First-principles data

- MoBr<sub>4</sub>(ads) → MoBr<sub>3</sub>(ads) + Br(ads) on Si-terminated Mo<sub>3</sub>Si(110), N(CH<sub>3</sub>)<sub>2</sub>-precovered at 3.7 nm⁻², surface cell area 1.35 nm²: harmonic transition-state theory on optB88-vdW//rev-vdW-DF2 (remark: the same calculation in rev-vdW-DF2 missed its lab check on clean surfaces' barriers; the layer rearranges into a higher form than its reference, and a lower one may exist; the search may have missed a lower arrangement of the layer; any barrier to entering the layer is left out; may be too fast, as any rise to the separated fragments isn't counted) log10 of the unblocked reaction probability per gas-surface encounter at 300 °C (no blocking by the layer) 0.0
- the reaction CH3CH(CH3)OH* → CH3CH(CH2)OH* + H* on Ru(0001) precovered with 9.8 O per nm², 1.02 nm² cell: harmonic transition-state theory on r²SCAN+rVV10//rev-vdW-DF2 (remark: the same calculation in rev-vdW-DF2 missed its lab check on clean surfaces' barriers; the barrier may be too high, as the path starts above the reactants' lowest state; any barrier to entering the layer is left out; may be too fast, as any rise to the separated fragments isn't counted) log10 of the unblocked reaction probability per gas-surface encounter at 300 °C (no blocking by the layer) -0.3